DFT results

DFT-r2SCAN run on a-InGaZnO (In:Ga:Zn = 4:2:3), O atom (bonded to 1 In, 1 Ga and 1 Zn; 2.82 Å from the defect) at an O vacancy holding two H (charge +2; as one H on metal and a hydroxyl; the missing O was bonded to 1 In, 1 Ga and 2 Zn; nearest metals Ga at 1.8 Å, Zn at 2.1 Å, In at 2.5 Å, Zn at 2.9 Å and Zn at 3.5 Å) (remark: not checked against measurements; a learned potential made the glass; without the cell's charged background, about 0.2 eV higher per unit of positive charge; with the core hole its sign may differ) finished: initial-state chemical shift of the O 1s binding energy from its mean in the defect-free film = 0.60 eV, O 1s BE shift (initial state only, same atom, defective minus pristine) = 0.16 eV
DFT-r2SCAN run on a-InGaZnO4 model prepared by cooling at 270 K/ps, O atom (bonded to 2 Ga and 2 Zn; 3.70 Å from the defect) at an O vacancy holding one H (charge +1; as H on metal; the missing O was bonded to 2 In, 1 Ga and 1 Zn; nearest metals Ga at 1.8 Å, Zn at 2.2 Å, In at 2.6 Å, In at 2.8 Å and Ga at 3.3 Å) (remark: not checked against measurements; a learned potential made the glass; without the cell's charged background, about 0.2 eV higher per unit of positive charge; with the core hole its sign may differ) finished: initial-state chemical shift of the O 1s binding energy from its mean in the defect-free film = 0.26 eV, O 1s BE shift (initial state only, same atom, defective minus pristine) = -0.13 eV
DFT-r2SCAN run on a-InGaZnO (In:Ga:Zn = 2:1:1), O atom (bonded to 4 In; 2.95 Å from the defect) at an O vacancy (charge +2; the missing O was bonded to 3 In and 1 Zn; nearest metals In at 2.2 Å, In at 2.6 Å, Zn at 2.7 Å, In at 2.7 Å and In at 3.3 Å) (remark: not checked against measurements; a learned potential made the glass; includes a lasting rearrangement of the glass; without the cell's charged background, about 0.2 eV higher per unit of positive charge; with the core hole its sign may differ) finished: initial-state chemical shift of the O 1s binding energy from its mean in the defect-free film = 0.77 eV, O 1s BE shift (initial state only, same atom, defective minus pristine) = 0.02 eV
DFT-r2SCAN run on amorphous ternary oxide containing indium and zinc in a mole ratio of 5 to 1, O atom (bonded to 3 In; 3.49 Å from the defect) at interstitial H (charge +1; as a hydroxyl; nearest metals In at 2.5 Å, In at 2.7 Å, In at 2.8 Å, In at 2.8 Å and In at 2.9 Å) (remark: not checked against measurements; a learned potential made the glass; without the cell's charged background, about 0.2 eV higher per unit of positive charge; with the core hole its sign may differ) finished: initial-state chemical shift of the O 1s binding energy from its mean in the defect-free film = -0.29 eV, O 1s BE shift (initial state only, same atom, defective minus pristine) = 0.06 eV
DFT-r2SCAN run on amorphous ternary oxide containing indium and zinc in a mole ratio of 1 to 2, O atom (bonded to 2 In and 2 Zn; 2.58 Å from the defect) at interstitial H (charge -1; as H on metal; nearest metals Zn at 1.6 Å, In at 2.0 Å, Zn at 2.3 Å, Zn at 2.8 Å and In at 3.3 Å) (remark: not checked against measurements; a learned potential made the glass; usually not the lowest form at this charge; without the cell's charged background, about 0.2 eV higher per unit of positive charge; with the core hole its sign may differ) finished: initial-state chemical shift of the O 1s binding energy from its mean in the defect-free film = -0.39 eV, O 1s BE shift (initial state only, same atom, defective minus pristine) = -0.51 eV
DFT-r2SCAN run on a-InGaZnO (In:Ga:Zn = 5:1:3), O atom (bonded to 3 In and 1 Ga; 3.05 Å from the defect) at interstitial H (charge +1; as a hydroxyl; nearest metals Zn at 2.4 Å, In at 2.7 Å, Ga at 2.8 Å, In at 2.8 Å and Zn at 3.0 Å) (remark: not checked against measurements; a learned potential made the glass; without the cell's charged background, about 0.2 eV higher per unit of positive charge; with the core hole its sign may differ) finished: initial-state chemical shift of the O 1s binding energy from its mean in the defect-free film = 0.57 eV, O 1s BE shift (initial state only, same atom, defective minus pristine) = 0.06 eV
DFT-r2SCAN run on In2O3 in the amorphous state, O atom (bonded to 3 In; 2.65 Å from the defect) at an O vacancy (charge 0; the missing O was bonded to 3 In; nearest metals In at 1.9 Å, In at 2.4 Å, In at 3.1 Å, In at 3.7 Å and In at 3.8 Å) (remark: not checked against measurements; a learned potential made the glass; the structure isn't a minimum in HSE06; it may ionize in a larger cell; includes a lasting rearrangement of the glass; with the core hole its sign may differ) finished: initial-state chemical shift of the O 1s binding energy from its mean in the defect-free film = -0.19 eV, O 1s BE shift (initial state only, same atom, defective minus pristine) = 0.29 eV
DFT-r2SCAN run on amorphous In-Ga oxide (In:Ga = 1:1), O atom (bonded to 3 Ga; 2.65 Å from the defect) at interstitial H (charge +1; as a hydroxyl; nearest metals Ga at 2.3 Å, Ga at 2.3 Å, Ga at 2.5 Å, Ga at 2.9 Å and In at 3.2 Å) (remark: not checked against measurements; a learned potential made the glass; without the cell's charged background, about 0.2 eV higher per unit of positive charge; with the core hole its sign may differ) finished: initial-state chemical shift of the O 1s binding energy from its mean in the defect-free film = -0.04 eV, O 1s BE shift (initial state only, same atom, defective minus pristine) = 0.20 eV
DFT-r2SCAN run on amorphous In-Ga-Zn oxide (In:Ga:Zn = 4:1:1), O atom (bonded to 3 In; 3.09 Å from the defect) at interstitial H (charge -1; as a hydroxyl; nearest metals Ga at 2.5 Å, Zn at 2.7 Å, In at 2.7 Å, Zn at 3.1 Å and In at 3.2 Å) (remark: not checked against measurements; a learned potential made the glass; it may ionize in a larger cell; metals trap two of the electrons, and in HSE06 such forms are almost never as stable as charge +1; without the cell's charged background, about 0.2 eV higher per unit of positive charge; with the core hole its sign may differ) finished: initial-state chemical shift of the O 1s binding energy from its mean in the defect-free film = -0.91 eV, O 1s BE shift (initial state only, same atom, defective minus pristine) = -0.05 eV
DFT-r2SCAN run on amorphous ternary oxide containing indium and zinc in a mole ratio of 1 to 3, O atom (bonded to 2 In and 2 Zn; 3.98 Å from the defect) at interstitial H (charge -1; as a hydroxyl; nearest metals Zn at 2.4 Å, Zn at 2.5 Å, Zn at 2.6 Å, Zn at 2.6 Å and Zn at 2.7 Å) (remark: not checked against measurements; a learned potential made the glass; it may ionize in a larger cell; metals trap two of the electrons, and in HSE06 such forms are almost never as stable as charge +1; without the cell's charged background, about 0.2 eV higher per unit of positive charge; with the core hole its sign may differ) finished: initial-state chemical shift of the O 1s binding energy from its mean in the defect-free film = 0.10 eV, O 1s BE shift (initial state only, same atom, defective minus pristine) = 0.02 eV
DFT-r2SCAN run on amorphous In-Ga-Zn oxide (In:Ga:Zn = 1:1:2), O atom (bonded to 1 In and 3 Zn; 2.99 Å from the defect) at interstitial H (charge -1; as H on metal; nearest metals Zn at 1.7 Å, In at 2.0 Å, Zn at 2.5 Å, Ga at 3.1 Å and Zn at 3.1 Å) (remark: not checked against measurements; a learned potential made the glass; usually not the lowest form at this charge; without the cell's charged background, about 0.2 eV higher per unit of positive charge; with the core hole its sign may differ) finished: initial-state chemical shift of the O 1s binding energy from its mean in the defect-free film = -0.08 eV, O 1s BE shift (initial state only, same atom, defective minus pristine) = -0.10 eV
DFT-r2SCAN run on amorphous In-Ga-Zn oxide (In:Ga:Zn = 1:4:1), O atom (bonded to 1 In and 3 Ga; to 1 In and 2 Ga without the defect; 3.31 Å from the defect) at interstitial H (charge -1; as H on metal; nearest metals Ga at 1.6 Å, Ga at 2.9 Å, Ga at 3.1 Å, In at 3.2 Å and In at 3.2 Å) (remark: not checked against measurements; a learned potential made the glass; usually not the lowest form at this charge; includes a lasting rearrangement of the glass; without the cell's charged background, about 0.2 eV higher per unit of positive charge; with the core hole its sign may differ) finished: initial-state chemical shift of the O 1s binding energy from its mean in the defect-free film = -0.43 eV, O 1s BE shift (initial state only, same atom, defective minus pristine) = 0.05 eV
DFT-r2SCAN run on Ga2O3 in the amorphous state, O atom (bonded to 3 Ga; 3.97 Å from the defect) at interstitial H (charge -1; as a hydroxyl; nearest metals Ga at 2.4 Å, Ga at 2.7 Å, Ga at 3.6 Å, Ga at 3.7 Å and Ga at 3.7 Å) (remark: not checked against measurements; a learned potential made the glass; metals trap two of the electrons, and in HSE06 such forms are almost never as stable as charge +1; without the cell's charged background, about 0.2 eV higher per unit of positive charge; with the core hole its sign may differ) finished: initial-state chemical shift of the O 1s binding energy from its mean in the defect-free film = 0.17 eV, O 1s BE shift (initial state only, same atom, defective minus pristine) = 0.04 eV
DFT-r2SCAN run on amorphous ternary oxide containing gallium and zinc in a mole ratio of 1 to 5, O atom (bonded to 4 Zn; 3.25 Å from the defect) at interstitial H (charge +1; as a hydroxyl; nearest metals Zn at 2.3 Å, Zn at 2.4 Å, Zn at 2.5 Å, Zn at 2.7 Å and Zn at 3.0 Å) (remark: not checked against measurements; a learned potential made the glass; without the cell's charged background, about 0.2 eV higher per unit of positive charge; with the core hole its sign may differ) finished: initial-state chemical shift of the O 1s binding energy from its mean in the defect-free film = 0.28 eV, O 1s BE shift (initial state only, same atom, defective minus pristine) = 0.11 eV
DFT-r2SCAN run on amorphous In-Ga oxide (In:Ga = 3:1), O atom (bonded to 3 In; 3.08 Å from the defect) at an O vacancy (charge +2; the missing O was bonded to 1 In and 2 Ga; nearest metals Ga at 2.0 Å, Ga at 2.1 Å, In at 2.2 Å, Ga at 3.2 Å and In at 3.2 Å) (remark: not checked against measurements; a learned potential made the glass; without the cell's charged background, about 0.2 eV higher per unit of positive charge; with the core hole its sign may differ) finished: initial-state chemical shift of the O 1s binding energy from its mean in the defect-free film = -0.22 eV, O 1s BE shift (initial state only, same atom, defective minus pristine) = 0.47 eV
DFT-r2SCAN run on a-InGaZnO (In:Ga:Zn = 3:1:2), O atom (bonded to 2 In and 2 Zn; 3.30 Å from the defect) at an O vacancy (charge +2; the missing O was bonded to 1 In, 1 Ga and 2 Zn; nearest metals Zn at 2.0 Å, Zn at 2.3 Å, In at 2.6 Å, Ga at 2.6 Å and In at 3.3 Å) (remark: not checked against measurements; a learned potential made the glass; without the cell's charged background, about 0.2 eV higher per unit of positive charge; with the core hole its sign may differ) finished: initial-state chemical shift of the O 1s binding energy from its mean in the defect-free film = 0.11 eV, O 1s BE shift (initial state only, same atom, defective minus pristine) = 0.17 eV
DFT-r2SCAN run on amorphous ternary oxide containing indium and zinc in a mole ratio of 2 to 1, O atom (bonded to 1 In and 2 Zn; to 1 In and 3 Zn without the defect; 2.89 Å from the defect) at interstitial H (charge +1; as a hydroxyl; nearest metals In at 2.6 Å, In at 2.6 Å, Zn at 2.7 Å, Zn at 2.8 Å and Zn at 3.0 Å) (remark: not checked against measurements; a learned potential made the glass; includes a lasting rearrangement of the glass; without the cell's charged background, about 0.2 eV higher per unit of positive charge; with the core hole its sign may differ) finished: initial-state chemical shift of the O 1s binding energy from its mean in the defect-free film = -0.44 eV, O 1s BE shift (initial state only, same atom, defective minus pristine) = -0.51 eV
DFT-r2SCAN run on a-InGaZnO (In:Ga:Zn = 2:2:1), O atom (bonded to 4 In; 4.00 Å from the defect) at interstitial H (charge -1; as a hydroxyl; nearest metals Zn at 2.4 Å, In at 2.7 Å, In at 2.8 Å, Ga at 2.9 Å and In at 3.1 Å) (remark: not checked against measurements; a learned potential made the glass; metals trap two of the electrons, and in HSE06 such forms are almost never as stable as charge +1; without the cell's charged background, about 0.2 eV higher per unit of positive charge; with the core hole its sign may differ) finished: initial-state chemical shift of the O 1s binding energy from its mean in the defect-free film = 0.22 eV, O 1s BE shift (initial state only, same atom, defective minus pristine) = -0.07 eV
DFT-r2SCAN run on a-InGaZnO (In:Ga:Zn = 2:1:3), O atom (bonded to 1 In, 1 Ga and 2 Zn; 2.95 Å from the defect) at interstitial H (charge -1; as a hydroxyl; nearest metals Zn at 2.3 Å, Zn at 2.4 Å, Zn at 2.5 Å, In at 2.5 Å and Zn at 2.7 Å) (remark: not checked against measurements; a learned potential made the glass; it may ionize in a larger cell; metals trap two of the electrons, and in HSE06 such forms are almost never as stable as charge +1; includes a lasting rearrangement of the glass; without the cell's charged background, about 0.2 eV higher per unit of positive charge; with the core hole its sign may differ) finished: initial-state chemical shift of the O 1s binding energy from its mean in the defect-free film = -0.12 eV, O 1s BE shift (initial state only, same atom, defective minus pristine) = -0.05 eV
DFT-r2SCAN run on amorphous In-Ga-Zn oxide (In:Ga:Zn = 2:1:2), O atom (bonded to 3 In and 1 Ga; 3.45 Å from the defect) at an O vacancy (charge 0; the missing O was bonded to 1 In, 1 Ga and 2 Zn; nearest metals Zn at 1.5 Å, Ga at 1.7 Å, In at 1.9 Å, Zn at 2.6 Å and Zn at 3.6 Å) (remark: not checked against measurements; a learned potential made the glass; with the core hole its sign may differ) finished: initial-state chemical shift of the O 1s binding energy from its mean in the defect-free film = -0.03 eV, O 1s BE shift (initial state only, same atom, defective minus pristine) = -0.13 eV